First-principles data

[EAM (force field)] Al3Ti2 (space group I4/mmm) (remark: doubtful: it relaxed to a cell whose proportions differ from the given one's by over 8%; without LO-TO splitting): maximum zone-center phonon frequency (no LO-TO splitting) = 266 cm⁻¹
[GGA-PBEsol] EuFLiTe (space group P4/nmm) (remark: without LO-TO splitting): maximum zone-center phonon frequency (no LO-TO splitting) = 376 cm⁻¹
[PET-OMat-S (machine-learned potential)] Nb3Pb2Ti3 (space group R32) (remark: without LO-TO splitting): maximum zone-center phonon frequency (no LO-TO splitting) = 256 cm⁻¹
[GGA-PBEsol] Co2Fe9Mn (space group P4/mmm) (remark: doubtful; without LO-TO splitting): maximum zone-center phonon frequency (no LO-TO splitting) = 287 cm⁻¹